DFT results

compound; system; method; Bethe-Salpeter binding energy Eb of the first singlet exciton [eV]; energy of the first bright exciton relative to the lowest singlet exciton [meV]; splitting between the lowest singlet and the first non-dark singlet [meV]; total oscillator strength of the lowest bright exciton [per nm³]; oscillator strength of the first bright exciton along its strongest polarization direction [per nm³]; exciton singlet–triplet splitting [meV]
zircon-type yttrium(III) phosphate; gap: G0W0; the Bethe-Salpeter equation (on r2SCAN's bands); 1.257; 138; 138; 6.47; 9.7; 122.2